## monoclinic CoCuSrF7 in C2/c
r2SCAN results
density: 4.05 g/cm³
energy above competing phases: 23 meV/atom
cohesive energy: 4.33 eV/atom

## Hf7O8N4 in P1
r2SCAN+rVV10 results
density: 10.58 g/cm³
energy above competing phases: 28 meV/atom

## orthorhombic Al3Y2Li5Si4 in Immm
PBE results
density: 2.70 g/cm³
cohesive energy: 3.52 eV/atom
states at Fermi level: 0.22 per eV per atom

## PrRu2P2 in I4/mmm
r2SCAN results
density: 7.79 g/cm³
energy above competing phases: -62 meV/atom
states at Fermi level: 0.39 per eV per atom

## monoclinic V2NaRbO6 in C2/c
r2SCAN results
density: 3.26 g/cm³
energy above competing phases: -5 meV/atom
cohesive energy: 5.35 eV/atom

## orthorhombic Al8CuTi4 in Cmmm
r2SCAN results
density: 3.80 g/cm³
energy above competing phases: 99 meV/atom
cohesive energy: 4.30 eV/atom
states at Fermi level: 0.64 per eV per atom

## monoclinic Sr2CdC6N6 in C2
r2SCAN results
density: 2.51 g/cm³
energy above competing phases: 378 meV/atom
cohesive energy: 5.42 eV/atom

## monoclinic Sn2Ti5S12 in P2/m
PBEsol results
density: 3.67 g/cm³
states at Fermi level: 0.06 per eV per atom

## hexagonal PtMgNd in P-62m
r2SCAN results
density: 8.93 g/cm³
energy above competing phases: -48 meV/atom
states at Fermi level: 0.79 per eV per atom

## tetragonal Mg4YbTe5 in I-4
r2SCAN+rVV10 results
density: 4.29 g/cm³
energy above competing phases: 95 meV/atom
cohesive energy: 3.30 eV/atom

## tetragonal SnTi2BaO6 in P4mm
r2SCAN results
density: 5.34 g/cm³
cohesive energy: 6.10 eV/atom

## tetragonal UNTe in P4/nmm
r2SCAN results
density: 9.60 g/cm³
cohesive energy: 5.62 eV/atom
states at Fermi level: 0.547 per eV per atom
experiment: density 10.24 g/cm³ (PbFCl type, measured directly, not X-ray density, direct density measurement)

## LuY2Co in Pnma
PBEsol results
density: 7.14 g/cm³
states at Fermi level: 1.06 per eV per atom

## monoclinic SnTl4S4 in P21
r2SCAN results
density: 6.49 g/cm³
energy above competing phases: 16 meV/atom
cohesive energy: 3.09 eV/atom
experiment: SnTl4S4 (monoclinic): density 6.9 g/cm³

## rhombohedral TiLiTe2 in R3m
r2SCAN+rVV10 results
density: 5.52 g/cm³
energy above competing phases: 44 meV/atom
cohesive energy: 3.83 eV/atom

## tetragonal IrBa2O4 in I4/mmm
r2SCAN results
density: 8.19 g/cm³
energy above competing phases: 14 meV/atom
cohesive energy: 5.35 eV/atom
states at Fermi level: 0.38 per eV per atom

## AgGdTe2 in P3m1
r2SCAN+rVV10 results
density: 6.82 g/cm³
energy above competing phases: 25 meV/atom
cohesive energy: 4.15 eV/atom
experiment: AgGdTe2 (tetragonal, AgGdTe2 type): density 7.02 g/cm³ (X-ray)

## monoclinic WBr2Cl2 in P2/c
r2SCAN results
density: 4.61 g/cm³
cohesive energy: 3.41 eV/atom

## tetragonal Ni4CaGe3 in P4/mmm
r2SCAN results
density: 6.81 g/cm³
energy above competing phases: 56 meV/atom
cohesive energy: 4.43 eV/atom
states at Fermi level: 0.61 per eV per atom

## tetragonal Nb3Ge2 in P4/mbm
r2SCAN results
density: 8.41 g/cm³
energy above competing phases: 35 meV/atom
cohesive energy: 5.90 eV/atom
states at Fermi level: 0.61 per eV per atom

## tetragonal Fe2BaGe2 in I4/mmm
r2SCAN results
density: 6.04 g/cm³
cohesive energy: 4.06 eV/atom
states at Fermi level: 0.161 per eV per atom

## trigonal GaAuZn2O4 in P-3m1
r2SCAN results
density: 7.99 g/cm³
energy above competing phases: 55 meV/atom
cohesive energy: 4.03 eV/atom
states at Fermi level: 0.012 per eV per atom

## triclinic PbSrP2Se6 in P-1
r2SCAN+rVV10 results
density: 5.23 g/cm³
cohesive energy: 3.61 eV/atom

## rhombohedral As4Te3 in R-3m
r2SCAN+rVV10 results
density: 6.10 g/cm³
cohesive energy: 2.77 eV/atom
states at Fermi level: 0.099 per eV per atom

## antiperovskite SnCo3N
r2SCAN results
density: 9.03 g/cm³
energy above competing phases: 115 meV/atom
cohesive energy: 4.33 eV/atom
states at Fermi level: 0.56 per eV per atom

## orthorhombic Ho2Ba3O6 in Cmcm
HSE06 results
density: 7.17 g/cm³
energy above competing phases: 99 meV/atom

## tetragonal TlKCl4 in I41/a
r2SCAN results
density: 3.47 g/cm³
energy above competing phases: -27 meV/atom
cohesive energy: 2.73 eV/atom

## Mn3TeI4 in R3m
r2SCAN+U+rVV10 results
density: 4.08 g/cm³
energy above competing phases: 142 meV/atom

## triclinic AuHgF4 in P-1
r2SCAN results
density: 8.13 g/cm³
energy above competing phases: 60 meV/atom
cohesive energy: 2.53 eV/atom

## NaLi5F6 in P-3m1
r2SCAN results
density: 2.76 g/cm³
energy above competing phases: 24 meV/atom
cohesive energy: 4.30 eV/atom

## CdHfO3 in Pnma
r2SCAN results
density: 9.05 g/cm³
energy above competing phases: 18 meV/atom
cohesive energy: 5.96 eV/atom

## ThIn in P4/mmm
r2SCAN results
density: 9.91 g/cm³
energy above competing phases: 79 meV/atom
cohesive energy: 4.51 eV/atom
states at Fermi level: 1.00 per eV per atom